Calculated properties

compound & space group & case & functional & remark & result & observed \\
\hline
MnTeS2 & R-3m & +2% biaxial strain in the (0001) plane, other dimensions held & DFT-LDA & - & density of states N(E) averaged over approximately EF ± 0.2 eV 0.730 states/eV per atom; average Fermi velocity 3.570 10⁵ m/s; spin polarisation near the Fermi level -51.39 %; maximum site-projected spin moment 1.933 Bohr magnetons; MAE density (easy axis if positive) -1.431 MJ/m³; mL (most magnetic element) 0.018 Bohr magnetons & - \\
CuTa2W5 & Pm, #6 & in the TiTa2W5 lattice & HSE06 hybrid DFT & - & computed energy band gap 0.0 eV & - \\
VTaMnGe & F-43m, #216 & - & r2SCAN meta-GGA & doubtful: a missing or small moment may come from starting with too little spin, or none & crystallographic density Dx 10.73 g cm⁻³; average nearest-neighbor distance 2.623 Å; lattice parameter a 6.059 Å; mean distance between the tantalum site and the 8 closest atoms 2.623 Å & - \\
Cr3Fe & Pm-3n, #223 & - & HSE06 hybrid DFT & doubtful & atomic volume 11 Å^3/atom & - \\
Sc5IrIn4 & P4/mmm, #123 & +1% biaxial strain parallel to (001) & MACE-MPA-0 (machine-learned potential) & - & atomic volume 22 Å^3/atom & - \\
Mg2LaSmCu4 & P-6m2, #187 & - & DFT (PBEsol) & - & net magnetic moment μ 0.8 μB per atom & - \\
O & P41212 & - & MACE-MPA-0+D3(BJ) (machine-learned potential) & - & polycrystalline shear modulus in the Voigt-Reuss-Hill approximation 1.71 GPa; Young's modulus E in the Hill approximation 4.70 GPa; Poisson's ratio (Voigt–Reuss–Hill average) 0.376 & - \\
alpha-nickel(II) molybdate & - & +2.4% equibiaxial strain in (001), other strain components zero & PBEsol+DMFT & - & largest long-lived d-shell local moment in the paramagnetic state 1.865 Bohr magnetons; largest equal-time local magnetic moment of any d shell 1.907 Bohr magnetons & - \\
pyrochlore indium digermanate & - & - & DFT (PBEsol) & - & computed energy band gap 1.4 eV & In2Ge2O7 (C2/m): band gap 4.43 eV \\
Mn2Ti3GaS8 & R-3m, #166 & - & MACE-MPA-0 (machine-learned potential) & not the ground state & bulk modulus 84 GPa & - \\
SiHBr3 & P6_3, #173 & at 2 gigapascals & HSE06+D3 & - & lowest ω_opt(Γ) (< 0 if imaginary) 43.36 cm^-1 & - \\
ordered Cs1.5Rb0.5Se & Ibam, #72 & - & PBEsol+D3(BJ) & doubtful: it includes the strain energy of another functional's geometry & relative energy E_rel (reference: P-4m2 ordering) -3.454 meV/atom & - \\
Fe3MnPtNi7 & Pmmm, #47 & - & HSE06 hybrid DFT & - & net magnetic moment μ 1.7 μB per atom & - \\
Ba2HFBr2 & P-4m2 & - & HSE06 hybrid DFT & - & atomic volume 26 Å^3/atom & - \\
ReRuFeAl & F-43m, #216 & - & r2SCAN meta-GGA & - & net magnetic moment μ 0.6 μB per atom & - \\
Hf2AlO & P63/mmc & - & r2SCAN meta-GGA & - & crystallographic density Dx 10.81 g cm⁻³; average nearest-neighbor distance 2.455 Å; lattice parameter a 3.070 Å; lattice parameter c 15.06 Å; mean distance between the hafnium site and the 3 closest atoms 2.309 Å & - \\
Pd5Au & P4/mmm, #123 & - & DFT (PBEsol) & - & second-order elastic constant C33 232.4 GPa; second-order elastic constant C44 78.16 GPa; Poisson's ratio (Voigt–Reuss–Hill average) 0.383; aggregate compressional wave velocity VP 4.454 km s⁻¹; speed of sound (shear waves, polycrystal) 1.938 km s⁻¹; Debye temperature (elastic) 264.7 K & - \\
GaNbF8 & Cmmm, #65 & - & N12 & doubtful: it includes the strain energy of another functional's geometry & enthalpy of formation -2.9 eV/atom & - \\
LiGe2 & R-3m, #166 & +2% uniaxial deformation along [0001] & DFT (PBEsol) & - & density of states N(E) averaged over approximately EF ± 0.2 eV 0.346 states/eV per atom; average Fermi velocity 7.486 10⁵ m/s; E_strain 1.035 meV/atom; uniaxial stress (tension positive) 0.880 GPa & - \\
scandium monosilicate & Pnma, #62 & - & DFT (PBEsol) & - & atomic volume 13 Å^3/atom & - \\
PbMg5Se4Te2 & P3m1, #156 & - & DFT (PBEsol) & - & effective mass of electrons 0.85 m_e & - \\
Ca2Ir4ZnSi3 & P-4m2, #115 & - & r2SCAN meta-GGA & - & atomic volume 17 Å^3/atom & - \\
C15Bi2O15W3 & P-1 & - & DD-PBE0+SOC & - & computed energy band gap 3.0 eV & - \\
double perovskite Sr2CoNbO6 & Fm-3m, #225 & - & r2SCAN meta-GGA & - & computed smallest direct gap 1.497 eV & - \\